First-principles data

otherwise clean InN(101̄0) surface, reaction NH3(g) + Cl* → NH2* + HCl(g) (exchange with a surface group; the molecule's H atom bonds to the surface group's Cl atom, and the rest of the molecule stays on the surface) at a surface In atom, H on an adjacent N, 1.61 nm² surface cell | RPBE//r2SCAN+rVV10 (remark: not checked against measurements; a higher saddle may lie on the way; the barrier may be largely the molecule's release from another site; the products lie above the transition state; the saddle covers only part of the step; the saddle may be that of another motion) | transition-state energy relative to the adsorbed state 1.08 eV | transition state energy with respect to the isolated reactants -0.01 eV | overall barrier height, largest energy difference between any state and a later, higher one, counting desorption 2.08 eV
β-Si3N4(0001) with 6.0 F and 6.0 NH per nm², ligand transfer F* + AlCl2(CH3) → Cl* + AlFCl(CH3), which hands Cl to a top Si atom (originally bonded to 3 N and 1 F), 1.50 nm² cell | ωB97M-V//r2SCAN+rVV10 with a CCSD(T) cluster correction (remark: r2SCAN+rVV10 missed its lab check on barriers; a higher saddle may lie on the way; a lower path may exist) | ΔE‡ relative to the adsorbed state 1.64 eV | TS energy relative to separated reactants 0.70 eV | reverse activation energy from the adsorbed products 1.31 eV
NH₂-terminated α-cristobalite SiO₂(101) at 4.9 NH₂ nm⁻², etch step (*O)3Si(NH2) + H2O(g) → (*O)3Si(OH) + NH3(g) (H2O replacing NH2), periodic slab with a lateral area of 1.63 nm² | RPBE//r2SCAN+rVV10 (remark: r2SCAN+rVV10 missed its lab check on barriers; the surface is metastable, as it has a lower form) | intrinsic activation barrier (referenced to the adsorbed reactants) 1.47 eV | barrier height relative to the separated reactants 1.25 eV | reverse activation energy relative to the adsorbed products 1.59 eV
H/Ge(111) at a coverage of one H on every top-layer Ge atom, etch step (*Ge)GeH(OH)2 + H2O(g) → *GeH + GeH(OH)3(g) (H2O breaking the last Ge-Ge back bond), periodic slab with a lateral area of 1.25 nm² | rev-vdW-DF2//r2SCAN+rVV10 (remark: r2SCAN+rVV10 missed its lab check on barriers) | intrinsic activation barrier (referenced to the adsorbed reactants) 1.54 eV | barrier height relative to the separated reactants 1.12 eV | reverse activation energy relative to the adsorbed products 0.98 eV
(OH + H)/Si(100)-(2×1) at one pair per dimer with all OH along the same edge of the row, reaction O-H* + O-SiH(NMe2)2* → (O)2SiH(NMe2)* + HNMe2 (later ligand exchange; following O-H* + SiH(NMe2)3 → O-SiH(NMe2)2* + HNMe2; the grafted Si is bonded to one O of the surface), periodic cell with a 1.18 nm² cross section | HSE06-D3(BJ)//r2SCAN+rVV10 (remark: r2SCAN+rVV10 missed its lab check on barriers; may be largely strain) | E_a 0.99 eV | reverse activation energy relative to the adsorbed products 0.96 eV
LaF3(0001), ligand transfer F* + HI → I* + HF, which hands I to a top La atom (originally bonded to 9 F), 1.33 nm² cell | rev-vdW-DF2//r2SCAN+rVV10 (remark: r2SCAN+rVV10 missed its lab check on barriers; a higher saddle may lie on the way; a lower path may exist; other bonds change too; the saddle may be that of another motion) | ΔE‡ relative to the adsorbed state 0.06 eV | TS energy relative to separated reactants -0.20 eV | reverse activation energy from the adsorbed products 0.31 eV
clean (110) InP, reaction As(CH3)3(g) → As(CH3)2* + CH3* (dissociative adsorption; As(CH3)2 goes to the P atom and CH3 to the In atom) at two bonded surface atoms (bare In and bare P), periodic cell with a 1.47 nm² cross section | HSE06-D3(BJ)//r2SCAN+rVV10 (remark: r2SCAN+rVV10 missed its lab check on barriers; a higher saddle may lie on the way; a lower path may exist) | transition-state energy above the adsorbed reactants 2.74 eV | E_TS relative to the separated reactants 1.37 eV | E_a (reverse) 2.67 eV
otherwise hydrogen-terminated diamond(110), reaction H(g) + CH3* → CH2* + H2(g) (abstraction by a radical) at a surface C atom, H on an adjacent C, 1.07 nm² surface cell | ωB97M-V//r2SCAN+rVV10 with a CCSD(T) cluster correction (remark: r2SCAN+rVV10 missed its lab check on barriers) | transition-state energy relative to the adsorbed state 0.29 eV | transition state energy with respect to the isolated reactants 0.31 eV | reverse activation energy from the adsorbed products 0.80 eV | overall barrier height, largest energy difference between any state and a later, higher one, counting desorption 0.31 eV
fluorinated α-Al₂O₃(0001), θ(F) = 10.2 nm⁻², ligand transfer F* + B(CH3)3 → CH3* + BF(CH3)2, which hands CH3 to a top Al atom (originally bonded to 2 O and 2 F), lateral cell area of 1.37 nm² | RPBE//r2SCAN+rVV10 (remark: r2SCAN+rVV10 missed its lab check on barriers; the starting site has a lower form) | ΔE‡ relative to the adsorbed state 0.44 eV | TS energy relative to separated reactants 0.94 eV | reverse activation energy from the adsorbed products 0.25 eV
uncovered (110) surface of TiO₂ in the rutile structure, etch step *OH + *OH → *O + H2O(g) (H2O forming from OH and a neighbouring OH; once the site has reacted with 2 HCl), lateral cell area of 1.15 nm² | HSE06-D3(BJ)//r2SCAN+rVV10 (remark: not checked against measurements; sensitive to the slab's thickness; the initial surface may have a lower form) | E_a 1.54 eV | reverse activation energy from the adsorbed products 0.97 eV
hydroxylated (1̄11) surface of monoclinic HfO₂, bearing 2.3 terminal and 2.3 bridging OH groups per square nanometre, reaction O-ZnEt* + H2O → O-Zn(OH)* + C2H6 (co-reactant's ligand exchange; following O-H* + ZnEt2 → O-ZnEt* + C2H6; the grafted Zn is bonded to one O and one OH of the surface), 1.31 nm² slab cell | HSE06-D3(BJ)//r2SCAN+rVV10 (remark: r2SCAN+rVV10 missed its lab check on barriers; a higher saddle may lie on the way) | transition-state energy relative to the adsorbed state 1.06 eV | transition state energy with respect to the isolated reactants -0.23 eV | reverse activation energy from the adsorbed products 1.28 eV
2×1-reconstructed clean Ge(001), reaction SiH2Cl2(g) → SiHCl2* + H* (dissociative adsorption; SiHCl2 goes to the Ge atom and H to the Ga atom) at the two atoms of one dimer (bare Ge and bare Ga), 2.56 nm² slab cell | RPBE//r2SCAN+rVV10 (remark: r2SCAN+rVV10 missed its lab check on barriers; a lower path may exist) | transition-state energy relative to the adsorbed state 0.52 eV | transition state energy with respect to the isolated reactants 0.85 eV | energy barrier of the reverse step 1.16 eV | maximum uphill energy along the reaction pathway, from any state to any later one 0.85 eV